RPBE//rev-vdW-DF2 predicts that the surface reaction RuCl2(CO)3(ads) + Zn(ads) → RuCl(CO)3(ads) + ZnCl(ads) on Ru(0001) (remark: only an estimate, as no saddle converged) has a ΔE‡ from the separately adsorbed reactants of 0.43 eV.
optB88-vdW//rev-vdW-DF2 predicts that the surface reaction MoCl2(ads) + H(ads) → MoCl(ads) + HCl(ads) on Mo(321) (remark: the same calculation in rev-vdW-DF2 missed its lab check; the barrier may be far too high, as the path may not begin at the reactant's lowest pose; probably too high; only an estimate, as no saddle converged) has a ΔE‡ from the separately adsorbed reactants of 2.76 eV.